First-principles data

[transition-state theory on r2SCAN+rVV10] non-crystalline SiO2 with 4.1 surface OH groups per square nanometer, reaction C4H11O2Si* + H2 → C4H12O2Si + H* at a full inhibitor layer of butyltrihydroxysilane (bound by Si(nBu)(OH)3 + H* → SiC4H11O2* + H2O; 2.8 per nm²), A = 1.45 nm², P = 10 Pa (remark: this method missed its lab check on layers' densities and losses; one patch of a glass that a learned potential made; the slab has a lower form): log10 of the rate constant of desorption of the gaseous product in s⁻¹ (250 °C) = 7.3, log10 of the reaction probability per collision (250 °C) = -27.6
[transition-state theory on rev-vdW-DF2//r2SCAN+rVV10] non-crystalline HfO2 with 6.7 surface OH groups per square nanometer, reaction [C4H10O3P]H* + HfI4 → [C4H10O3P]HfI3* + HI at a full inhibitor layer of butylphosphonic acid (bound by BuPO3H2 + OH* → PC4H10O3* + H2O; 3.3 per nm²), A = 1.19 nm², P = 10 Pa (remark: not checked against measurements; one patch of a glass that a learned potential made; with estimated vibrations): log10 of the rate constant of desorption of the gaseous product in s⁻¹ (250 °C) = 10.7
[transition-state theory on rev-vdW-DF2//r2SCAN+rVV10] amorphous Si3N4 with surface densities of 4.3 NH2 and 4.3 NH per nm², reaction [C4H10O3Si]H* + Ru(EtCp)2 → [C4H10O3Si]Ru(EtCp)* + EtCpH (Ru(EtCp)2 = bis(ethylcyclopentadienyl)ruthenium) at a full inhibitor layer of butyltrihydroxysilane (bound by Si(nBu)(OH)3 + NH2* → SiC4H11O3* + NH3; 3.4 per nm²), A = 1.16 nm², P = 10 Pa (remark: not checked against measurements; its edge-sharing tetrahedra may be unusually reactive; one patch of a glass that a learned potential made; the slab has a lower form; with estimated vibrations): log10 of the rate constant of desorption of the gaseous product in s⁻¹ (250 °C) = 12.1
[transition-state theory on optB88-vdW//r2SCAN+rVV10] clean TiN(100), reaction [C6H6N]* + WCl5 → Cl* + [C6H6N]WCl4 at a full inhibitor layer of aniline (bound by aniline → C6H6N* + ½ H2; 4.5 per nm²), A = 1.78 nm², P = 10 Pa (remark: not checked against measurements; in the adsorbed product the ligand only bridges to the surface; the separated products may be too high; with estimated vibrations): log10 of the rate constant of desorption of the gaseous product in s⁻¹ (400 °C) = 11.0